Computed values

DFT-PBEsol run on YScAl2N4 (R-3m), O_N center (next to 3 Al and 3 Y), site fraction 1/16 finished: energy of substitution = -2.7 eV
MACE-MPA-0 (machine-learned potential) run on GaAlBi2 (P1), Sb_Bi center (site 6 of 6), site fraction 1/12 finished: energy of substitution = -0.4 eV
DFT-PBEsol run on Ge3Si3N8 (P-6), In_Ge center, site fraction 1/6 finished: energy of substitution = 2.9 eV
PET-OMAD-S+D3(BJ) (machine-learned potential) run on chalcopyrite MgSiAs2 (I-42d), S_As center, site fraction 1/16 finished: energy of substitution = -1.0 eV
PET-OMat-S (machine-learned potential) run on ZrNb2CN2 (C2/m), Sc_Zr center, site fraction 1/5 finished: energy of substitution = -0.4 eV
DFT-PBEsol run on In3Al2P4As (Cm), Pb_In center (site 2 of 3), site fraction 1/9 finished: energy of substitution = 1.5 eV
revTPSS run on PdSi (P213), Sn_Si center, site fraction 1/16 (remark: doubtful: it includes the strain energy of another functional's geometry) finished: energy of substitution = 0.3 eV
PET-OMat-S (machine-learned potential) run on LaNi2Ge2 (I4/mmm), Pt_Ni center, site fraction 1/10 finished: energy of substitution = -0.5 eV
DFT-r2SCAN run on TaWC (P3m1), O_C center, site fraction 1/9 finished: energy of substitution = 0.0 eV
DFT-PBE run on SiGe (Imm2), As_Ge center, +1.2% (110) epitaxial strain, dopant fraction 1/16 (remark: doubtful: it includes the strain energy of another functional's geometry) finished: energy of substitution = 0.7 eV
DFT-PBEsol run on InGaAl2O6 (P-3m1), Ti_Al center, site fraction 1/8 finished: energy of substitution = 1.4 eV
PW91 run on Al6PAs4Sb (P3m1), Si substituting for As (site 3 of 4), 1 in 16 (remark: doubtful: it includes the strain energy of another functional's geometry) finished: energy of substitution = 1.8 eV
DFT-r2SCAN run on fcc Mg, Au_Mg center, site fraction 1/27 finished: energy of substitution = -1.1 eV
DFT-PBE run on Al4N3P (Pm), O substituting for N (site 1 of 3), under +1.5% of biaxial strain in the (001) plane (on the ordered crystal's own axes), 1 in 12 finished: energy of substitution = -0.9 eV
DFT-r2SCAN run on InGaTe2 (R-3m), Ge_Ga center, site fraction 1/7 finished: energy of substitution = 0.5 eV
DFT (LDA) run on InGaSe2 (P-3m1), Cd substituting for Ga, under -1.2% of biaxial strain in the (0001) plane, 1 in 8 (remark: doubtful: it includes the strain energy of another functional's geometry) finished: energy of substitution = 0.7 eV
r2SCAN+rVV10 run on WMo3Se2Te6 (P3m1), Sc_W center, site fraction 1/4 (remark: doubtful: it includes the strain energy of another functional's geometry) finished: energy of substitution = -1.5 eV
DFT-r2SCAN run on Sn3Si3N8 (P-6), Bi_Si center, site fraction 1/6 (remark: doubtful) finished: energy of substitution = 6.4 eV
DFT-PBE run on Ag6InSn (Pmm2), Hg_In center, site fraction 1/4 finished: energy of substitution = 0.0 eV
DFT-r2SCAN run on AgCu5Sn2 (Pmm2), In_Ag center, site fraction 1/4 (remark: doubtful) finished: energy of substitution = 0.3 eV
DFT-PBE run on HfZr2N3 (P-3m1), O_N center (site 4 of 4), site fraction 1/18 finished: energy of substitution = -1.8 eV
DFT-PBEsol run on PtNiSi2 (P4mm), Fe substituting for Pt, 1 in 8 (remark: doubtful) finished: energy of substitution = -0.1 eV
r2SCAN+D3(BJ) run on BiSbSTe2 (R3m), Pb substituting for Sb, 1 in 7 finished: energy of substitution = -0.2 eV
DFT-r2SCAN run on Sc2In2GaN5 (Cm), C substituting for N (site 4 of 5), 1 in 15 finished: energy of substitution = 3.3 eV